ordered K₂PdTe₁.₅Se₀.₅ in #8 by DFT (PBEsol) (remark: doubtful) → mean electronic relative permittivity 7.831, long-wavelength refractive index (mean over directions) 2.798
chalcopyrite AlAgSe₂, at 1 GPa by HLE16 → mean electronic relative permittivity 4.905, long-wavelength refractive index (mean over directions) 2.215 [experiment: AlAgSe2 (chalcopyrite, I-42d) at ambient pressure: refractive index 2.47]
HgAsOSe in C2 by DFT (PBEsol) → mean electronic relative permittivity 9.976, long-wavelength refractive index (mean over directions) 3.159
Sr₂Ge in #225 by HLE16 (remark: doubtful) → mean electronic relative permittivity 8.694, long-wavelength refractive index (mean over directions) 2.949
PbRhNb in #216 by DFT (PBEsol) (remark: doubtful) → mean electronic relative permittivity 25.73, mean lattice thermal conductivity at 300 K 12.16 W/(m K), mean lattice thermal conductivity at 300 K with a single isotope of each element 12.20 W/(m K), long-wavelength refractive index (mean over directions) 5.072
Cd2AlNO2 in Cmc21 by DFT (r2SCAN) (remark: doubtful) → mean electronic relative permittivity 4.868, long-wavelength refractive index (mean over directions) 2.206
MgCaSe₂ in #63 by DFT (LDA) → mean electronic relative permittivity 5.877, long-wavelength refractive index (mean over directions) 2.424
AcLiSbH in #156 by DFT (r2SCAN) → mean electronic relative permittivity 10.03, long-wavelength refractive index (mean over directions) 3.166